Calculated properties

Calculations on Ba2C (R-3m) with rSCAN (remark: doubtful) yield a density of states N(E) averaged over approximately EF ± 0.2 eV of 1.010 states/eV per atom.
Calculations on barium chromium manganese oxide (Ba2CrMnO6) (No. 164) (biaxially strained by +2% in the (0001) plane) with GGA-PBE yield a density of states N(E) averaged over approximately EF ± 0.2 eV of 0.470 states/eV per atom, a spin polarisation near the Fermi level of 79.16 %, a maximum atom-resolved spin moment of 2.229 Bohr magnetons, a strain energy Es of 6.158 meV atom⁻¹ and an avg. in-plane stress (+ = tension) of 3.603 GPa.
Calculations on cubic ScN (using the HfN cell parameters) with vdW-DF-cx yield a density of states N(E) averaged over approximately EF ± 0.2 eV of 0.024 states/eV per atom.
With r2SCAN+rVV10, we obtain for titanium mercury lead carbide (Ti4HgPbC2) (No. 187) (biaxially strained by +1% in the (11-20) plane) a density of states N(E) averaged over approximately EF ± 0.2 eV of 0.358 states/eV per atom.
Calculations on nickel silicide (NiSi2) (No. 225) with LDA yield a density of states N(E) averaged over approximately EF ± 0.2 eV of 0.293 states/eV per atom and an average Fermi velocity of 6.697 10⁵ m/s.
Calculations on titanium niobium silicide (TiNbSi2) (No. 71) (-3.6% axial strain along [010] at fixed cross-section) with GGA-PBEsol yield a density of states N(E) averaged over approximately EF ± 0.2 eV of 0.535 states/eV per atom, an average Fermi velocity of 5.229 10⁵ m/s, a strain energy Es of 12.04 meV atom⁻¹ and a tension-positive uniaxial stress of -7.194 GPa.
Calculations on ordered Zr0.5Ti0.5Ir2 (No. 216) with BLYP yield a density of states N(E) averaged over approximately EF ± 0.2 eV of 1.107 states/eV per atom.
Calculations on the Al-Ni compound Al3Ni2 (No. 166) with GGA-PBEsol yield a density of states N(E) averaged over approximately EF ± 0.2 eV of 0.627 states/eV per atom.
Calculations on BeFeNi2 (P4/mmm) (+2.25% biaxial strain in the (001) plane) with GGA-PBE yield a density of states N(E) averaged over approximately EF ± 0.2 eV of 0.572 states/eV per atom, a spin polarisation near the Fermi level of -25.97 %, a maximum atom-resolved spin moment of 2.682 Bohr magnetons, a strain energy Es of 6.570 meV atom⁻¹ and an avg. in-plane stress (+ = tension) of 4.341 GPa.
With rev-vdW-DF2, we obtain for tungsten rhenium sulfide (WReS4) (No. 187) (at a pressure of 3 GPa) a density of states N(E) averaged over approximately EF ± 0.2 eV of 0.557 states/eV per atom and a maximum atom-resolved spin moment of 0.000 Bohr magnetons.
With GGA-PBE, we obtain for MoPt2-type Ni2Cr (No. 71) a density of states N(E) averaged over approximately EF ± 0.2 eV of 0.937 states/eV per atom and an average Fermi velocity of 2.831 10⁵ m/s.
With GGA-PBEsol, we obtain for Mg2Ag2CO (No. 160) (biaxially strained by +1.6% in the (0001) plane) a density of states N(E) averaged over approximately EF ± 0.2 eV of 0.335 states/eV per atom, a strain energy Es of 2.817 meV atom⁻¹ and an avg. in-plane stress (+ = tension) of 1.809 GPa.
Calculations on the Ru-Rh compound RuRh (No. 156) (using the RuCo cell parameters) with r2SCAN+rVV10 yield a density of states N(E) averaged over approximately EF ± 0.2 eV of 0.840 states/eV per atom.
Calculations on the Ti-Mo compound TiMo (No. 166) with LDA yield a density of states N(E) averaged over approximately EF ± 0.2 eV of 1.271 states/eV per atom and an average Fermi velocity of 4.077 10⁵ m/s.
Calculations on strontium zirconium ruthenium oxide (Sr2ZrRuO6) (No. 87) (biaxially strained by -3% in the (001) plane) with r2SCAN+rVV10 (remark: doubtful: the average over energy may be far from the value at the Fermi level itself, and can even change the other way) yield a density of states N(E) averaged over approximately EF ± 0.2 eV of 0.275 states/eV per atom.
Calculations on rock-salt TiC with MS2 yield a density of states N(E) averaged over approximately EF ± 0.2 eV of 0.131 states/eV per atom.